zincblende gallium arsenide, substitutional vanadium on the gallium site, M_tot = 2 μ_B at q = 0, M_tot = 3 μ_B at q = -1; DD-r2SCAN (remark: such values missed their lab check); vertical photoionization energy (electron release from charge -1) 0.30 eV; vertical emission energy if radiative (hole capture at charge -1) 1.05 eV
bare Cu(111), one impact of a neutral 25 eV Cl atom, incident along the normal, on a line that passes 0.71 Å from Cu at the top and 1.90 Å from Cu at the top, slab at 0 K, depths below the host's highest atom, negative above it; r2SCAN molecular dynamics (remark: one trajectory, not a mean); kinetic energy of the slab (at 0.7 fs) 0.00 eV; kinetic energy of the slab (at 5.9 fs) 0.00 eV; kinetic energy of the slab (at 11 fs) 0.01 eV; kinetic energy of the slab (at 16.3 fs) 0.29 eV; kinetic energy of the slab (at 19.1 fs) 3.09 eV; kinetic energy of the slab (at 25.6 fs) 14.68 eV
ZnCl2 adsorbate on a bare β-Ga2O3(010) slab, molecular adsorption, coverage 0.73 nm⁻²; ωB97M-V//r2SCAN+rVV10 (remark: not checked against measurements; the surface is metastable, as it has a lower form; at best metastable, as a reacted form is lower in r2SCAN+rVV10); adsorption energy (negative if bound) -3.01 eV
amorphous HfO2 film with TiN(001) top and bottom electrodes and 5.2 × 10¹⁴ cm⁻² of extra oxygen, O atom (bonded to 1 Ti at 1.96 Å and 2 Hf at 2.09 to 2.24 Å; 2.3 Å from the defect's centre; 2.1 Å into the amorphous HfO2 from the electrode's outer plane) at an O vacancy (2.1 Å into the amorphous HfO2 from the electrode's outer plane) in a stack; PBEsol ΔSCF on r2SCAN geometries (remark: atoms' shifts narrowly missed their lab check; one small model of the interface; the stack has a lower, rebuilt form; the oxide's binding energies are probably too high); core-level O 1s binding energy (from the Fermi level, calibrated to one measured line) 530.63 eV
second transition state for Si–O bond cleavage in the SiO2 cluster model Si(OH)F2-OSiH3 by HF and H3O⁺ in aqueous solution, 3 further explicit waters, etchant at 1 mol/L, its parts already together, associative path; at this point: H transfer; ωB97M-V/SMD//B3LYP-D4; Si-O Wiberg bond order (bond to the leaving group) 0.47; intrinsic atomic orbital charge on the central Si 2.04 e; intrinsic atomic orbital charge on the leaving O -0.91 e
H interstitial in 5:1:3 (In:Ga:Zn) amorphous In-Ga-Zn oxide, structure 1, 168 atoms per cell; r2SCAN (remark: a learned potential made the glass; not checked against measurements); mean energy over all O sites, relative to the most stable form found (charge +1) 0.82 eV; standard deviation of the energy over all O sites (charge +1) 0.37 eV
polar o-phase ZrO2 with Ce replacing 12.5% of the cations plane by plane, in adjacent cation planes normal to its b axis, relaxed lattice, Zr28Ce4O64 simulation cell; LDA; lattice constant a 5.237 Å; lattice constant b 5.070 Å; lattice constant c 5.094 Å
amorphous multicomponent oxide with In, Ga and Zn cations in a mole ratio of 10:1:1, In atom (bonded to 5 O; 3.11 Å from the defect) at an O vacancy holding two H (charge 0; as two H on metals; the missing O was bonded to 2 In, 1 Ga and 1 Zn; nearest metals Ga at 2.2 Å, Zn at 2.2 Å, In at 2.2 Å, In at 2.3 Å and In at 3.6 Å); r2SCAN (remark: such values missed their lab check, which had only other elements; a learned potential made the glass; the sign means little, as η is near 1); quadrupole coupling C_Q of ¹¹⁵In -170 MHz; field-gradient asymmetry η 0.93